am-InGaZnO₄, O atom (bonded to 2 In and 2 Zn; 3.52 Å from the defect) at an O vacancy holding one H (charge +1; as H on metal; the missing O was bonded to 2 In, 1 Ga and 1 Zn; nearest metals Ga at 1.7 Å, In at 2.4 Å, Zn at 2.6 Å, In at 2.8 Å and Zn at 3.2 Å)
functional: HSE06 on r2SCAN geometries
remark: such values missed their lab check; a learned potential made the glass
oxygen-17 quadrupolar coupling C_Q: -3.31 MHz